Simulation summary

Within hybrid DFT (HSE06), O vacancy decorated with 2 H atoms near the amorphous Al₂O₃/amorphous InGa₃Zn₂O₈ interface (1.2 Å into the a-Al₂O₃ from interface 1) (remark: one site in one model; a metastable level; the glass itself may hold the carrier; includes a wider rearrangement of the stack; this method missed its lab check) is found to have a defect level (+1/0) above EV of a-InGa₃Zn₂O₈ of 2.74 eV. OH-covered m-ZrO₂(1̄11) with 4.5 nm⁻² bridge-bonded OH, after one-for-one F-for-OH exchange of 1.5 OH nm⁻² (cell area 1.33 nm²) was studied in r2SCAN+rVV10 (remark: from a provisional projection), where its mean F-Zr ICOHP for added F bonded to 1 Zr equals -4.54 eV and its average F–Zr ICOBI of added F atoms coordinated to 1 Zr equals 0.53.